Within DFT (PBEsol), monoclinic Ba₃Sr₂CaPd₃Ag₃ (C2) (-1% isotropic strain within the (100) plane) is found to have a calculated Eg of 0.00 eV.

Pb2SnCdTe4 (R3m) (R3m order with 20% unlike pairs) was studied in DFT (PBEsol) (remark: doubtful: the gap is so narrow that the bands may be crossed or inverted), where its calculated Eg equals 0.11 eV.